Computed values

r2SCAN+rVV10 gives the reaction SiHSiH3(g) + H* → SiH2(SiH3)* (insertion in a surface bond) at a surface Ge atom next to Ge on Si(001)-(2×1):H (surface cell area 2.36 nm²) a new Si-Ge bond length in the product of 2.38 Å and a new Si-H bond length in the product of 1.49 Å. r2SCAN+rVV10 gives the reaction Si2H6(g) → SiH3* + SiH3* (dissociative adsorption) at the two atoms of one dimer (bare Ge and bare Ge) on 2×1-reconstructed Ge(001), otherwise H-terminated (surface cell area 2.56 nm²) a product Si–Ge distance for the shorter of the two bonds formed in the reaction of 2.37 Å and a final-state Si–Ge bond length (longer of the two bonds formed) of 2.39 Å.